| Compound | Symmetry | Theory | Remark | Enthalpy of mixing ΔH_mix from the Cmcm end members NiCuC4N4 and NiAgC4N4 [meV per atom] |
|---|---|---|---|---|
| Ni2CuAgC8N8 | Amm2 | PBEsol+SOC | doubtful: it includes the strain energy of another functional's geometry | 21.32 |